DFT results

[PBEsol on r²SCAN+rVV10 geometries] short-circuited Ru(0001)/Pca2_1-Hf0.5Zr0.5O2(111)/Ru(0001) heterostructure, 6 cation planes thick, ordered alloy, hcp Ru strained to fit the film, abrupt single-domain model, polarization counted from cubic fluorite, polarized from bottom to top, with one added H atom in the bottom electrode, one per 45 Å², neutral cell (remark: not checked against measurements): formation energy of the added H (relative to H2 at 0 K, uncorrected) = 0.02 eV